DFT results

Cd4TeSeS2 (#121) by r2SCAN+rVV10 => principal EFG component V$_{zz}$ at the S site -2.56 ×10²¹ V/m², EFG asymmetry (S) 0.00, size of the S NMR quadrupolar coupling C$_{Q}$ 4.29 MHz, highest ν$_{NQR}$(S) 2.15 MHz
triclinic Cu$_{3}$OF$_{5}$ (P-1) by r2SCAN shifted to the HSE06 gap => theoretical offset of the absorption onset above the band gap 0.24 eV, E$_{onset}$ (direct absorption, α = 10/μm) 1.58 eV, α$_{direct}$ at λ = 589 nm 47 per μm, maximum theoretical PV efficiency for a 0.5-micrometer-thick absorber (direct absorption only) 25.3 %